DFT results

WMo2Te2O15 (space group R3c, rhombohedral) by r²SCAN => high-frequency relative permittivity 6.50, lowest optical phonon frequency -110 1/cm, frequency of the highest optical mode at the Γ point (LO–TO splitting included) 1004 1/cm, maximum refractive index n over all polarization directions 2.56, largest principal Born effective charge of Mo 10.33 e
LiCaGa (space group Pnma) by GGA-PBEsol => net magnetization 0.0 μ_B/atom
Bi2AsS2 (space group C2/m, monoclinic) by r²SCAN, averaged at 300 K => average hole effective mass 0.31 m_e
SrNiSb (space group P-6m2, hexagonal) by r²SCAN => α²F-weighted log-average phonon energy from r2SCAN 12.3 meV, electron–phonon coupling constant times mean square phonon energy in r2SCAN 65 meV²
Cs2Hg2BiSb (space group Imm2) by r²SCAN+rVV10 => net magnetization 0.0 μ_B/atom
cesium hexafluorotantalate (space group Ia-3, cubic) by r²SCAN => heat of formation -3.5 eV per atom
Cd(NO3)Cl (space group Pc, monoclinic) by r²SCAN+rVV10 => calculated Eg^dir 4.13 eV
Cs2ZnSiTe4 (space group C2, monoclinic) by r²SCAN => calculated bandgap 1.9 eV
KLiCuF5 (space group Amm2, orthorhombic) by r²SCAN => heat of formation -2.4 eV per atom
NaZnP (space group P6_3/mmc, hexagonal) by r²SCAN => net magnetization 0.0 μ_B/atom
VS3 (space group P2_1/m, monoclinic) by r²SCAN => volume 19 Å³/atom
K2HgSe2 (space group I4/mmm, tetragonal) by HSE => calculated bandgap 2.5 eV
ordered LiMg0.5Hg0.5 (space group F-43m, cubic) by r²SCAN, for the best-conducting or the mean polarisation => lowest plasmon energy (best-conducting or mean polarization) 2.42 eV
lithium metasilicate (space group Cmc2_1, orthorhombic) by r²SCAN => heat of formation -2.7 eV per atom; vs experimental value: formation enthalpy -1648.1 kJ/mol (298 K)
HfPdAu2 (space group I4/mmm, tetragonal) by r²SCAN => theoretical density 16.38 g/cm^3, E_hull (compound itself excluded from the hull) 48 meV per atom, cohesive energy Ec 4.93 eV per atom, density of states at the Fermi energy 0.40 per eV per atom
RbNaNb2O6 (space group R3, rhombohedral) by r²SCAN+rVV10 => minimum optical phonon frequency at q = 0 65 1/cm, frequency of the highest optical mode at the Γ point (LO–TO splitting included) 916 1/cm
LiTlI2 (space group I4/mcm) by PBEsol, at 300 K with vibrations => V(300 K) from PBEsol including phonons 33.06 Å³/atom
SrCdGe2O6 (space group R3) by DD-r²SCANH with spin-orbit coupling => DD-r²SCANH Eg(min. direct) − Eg(fundamental) 0.16 eV
Y3Pd2Pt4In3 (space group P-3m1, trigonal), wavelength: 633, thickness: 10 by PBEsol, from the optical spectrum => Drude plasma energy ħω_p 5.00 eV
PtBe4C (space group P4/mmm, tetragonal) by r²SCAN+rVV10 => theoretical density 7.63 g/cm^3, E_hull (compound itself excluded from the hull) 148 meV per atom, cohesive energy Ec 5.22 eV per atom, density of states at the Fermi energy 0.08 per eV per atom
RaGaSiH (space group P6_3mc, hexagonal) by r²SCAN => volume 22 Å³/atom
β-indium monoselenide by r²SCAN+rVV10 => hole effective mass in the heaviest direction 1.74 m_e, vertical energy spacing from the valence band edge to the next band below 1.17 eV, minimum interband spacing to the next-higher band over near-edge electron states 1.03 eV, minimum splitting between the top two valence bands near the VBM 0.99 eV, energy separation between the CBM and the opposite-spin conduction band edge 0.00 eV, energy separation between the VBM and the opposite-spin valence band edge 0.00 eV; vs experimental value: InSe (γ, R3m): hole mass 0.17 m_e (along c, photoluminescence)
Bi2InPSe3 (space group P3m1) by PBE with spin-orbit coupling => PBE spin splitting at the valence band maximum 128 meV, DFT-PBE energy separation of the spin-split bands at the CB edge 289 meV, Rashba parameter at the conduction band minimum (PBE) 2.42 eV Å, single-axis share of the CBM spin texture (DFT-PBE) 50 %, overall share of the conduction edge's spins on one axis in PBE 50 %
NaPb4S5 (space group I4/m, tetragonal) by isotropic Eliashberg theory in r²SCAN => Tc obtained from the isotropic Eliashberg equations with the r²SCAN functional 2.1 K